Computed values

## Cr4FeO8Zn (space group No. 216)
r²SCAN results
formation energy per atom: -2.2 eV/atom

## Bi11LaO42Te4W4 (space group No. 1)
r2SCAN+U results
magnetic moment per atom: 0.0 μ_B/atom

## C2Re3Tc (space group No. 26)
r²SCAN results
D_calc: 16.44 g/cc
E_compound − E_competing phases: -4 meV per atom
cohesive energy of the solid: 7.44 eV/atom
DOS(EF): 0.25 per eV per atom

## LiORb (space group No. 62)
r²SCAN results
bulk elastic modulus: 35 GPa

## As3GeNi4 (space group No. 194), H_i defect
r2SCAN+rVV10 results
remark: in a cell of 16 atoms
binding energy of a single interstitial H atom: -0.90 eV
effective volume of one added hydrogen atom: 3.2 Å^3

## C6Ta2Ti3V4 (space group No. 12)
r²SCAN results
average volume per atom: 11 Å3/atom

## Hf5O32Ti11 (space group No. 119)
r2SCAN+rVV10 results
D_calc: 5.51 g/cc
E_compound − E_competing phases: 43 meV per atom
cohesive energy of the solid: 7.21 eV/atom

## La3NP2 (space group No. 62)
HSE results
computed minimum vertical gap between the valence and conduction bands: 0.82 eV
computed band gap in the presence of spin-orbit coupling: 0.82 eV
D_calc: 5.27 g/cc
E_compound − E_competing phases: 77 meV per atom

## AlLiSbSe2SrYb (space group No. 166)
r²SCAN results
magnetic moment per atom: 0.0 μ_B/atom

## B2GeIrOs4Ta2 (space group No. 127), (110) slab
r²SCAN results
specific surface energy: 2.6 J/m²

## In31IrSb32 (space group No. 8)
RPBE results
remark: relaxed again to a volume 9% larger than its try's
H adsorption energy (RPBE): -0.58 eV
adsorption energy of CO calculated with the RPBE functional: -1.71 eV
E_ads(H) − E_ads(CO) (RPBE): 1.13 eV

## Ag4Bi4O4S5 (space group I4/mmm)
r2SCAN+rVV10 results
average volume per atom: 18 Å3/atom